DFT results

monoclinic (P21/c) HfO₂ where La occupies 3.12% of the cation sites and H occupies 1.56% of the anion sites, stress-free, Hf₃₁LaO₆₃H SQS supercell, one configuration by DFT-LDA (remark: not checked against measurements) → tr(ε_∞)/3 5.00
monoclinic (P21/c) Hf0.5Zr0.5O2 with Ca on 3.12% of the cation sites and W on 3.12% of the cation sites, stress-free, one quasi-random Hf15Zr15CaWO64 cell by GGA-PBEsol (remark: not checked against measurements) → tr(ε_∞)/3 5.19
tetragonal (P42/nmc) Hf0.5Zr0.5O2 with La on 3.12% of the cation sites and H on 1.56% of the anion sites, stress-free, one quasi-random Zr16Hf15LaO63H cell by GGA-PBEsol (remark: not checked against measurements) → tr(ε_∞)/3 5.38
tetragonal (P42/nmc) ZrO2 with C on 1.56% of the anion sites and compensating vacancies on 1.56% of the O sites, stress-free, Zr32CO62 cell by r²SCAN (remark: not checked against measurements) → tr(ε_∞)/3 5.22